GGA-PBEsol run on monoclinic Pt₄Ge₂SiB [#4], (10-1) face finished: work function = 4.86 eV
r²SCAN run on Ge3Se4 [C2/m], (110) surface finished: work function = 5.20 eV
r²SCAN run on tetragonal SmCu₂Si₂ [#139], (101) face finished: work function = 2.74 eV
r²SCAN run on orthorhombic HfTi₂AlN [#63], (130) face finished: work function = 3.86 eV
GGA-PBEsol run on orthorhombic Zr₅Pd₆Sn₆Sb₃ [#17], (100) face finished: work function = 4.38 eV
r²SCAN run on hexagonal ThZr₂ [#191], (11-22) face finished: work function = 3.37 eV
r²SCAN run on orthorhombic V₃NiO [#63], (130) face finished: work function = 4.00 eV
r²SCAN run on orthorhombic LaNi₂Zn₃ [#62], (001) face, without spin polarization finished: work function = 3.01 eV
r²SCAN run on orthorhombic W₆GaSi [#51], (001) face finished: work function = 4.10 eV
r²SCAN run on tetragonal WIr₄Tl [#139], (001) face finished: work function = 3.74 eV
r²SCAN run on monoclinic LaNi₃Ge₃ [#12], (113) face, without spin polarization finished: work function = 4.02 eV
r²SCAN run on tetragonal TaHg₂Ga [#123], (101) face finished: work function = 4.31 eV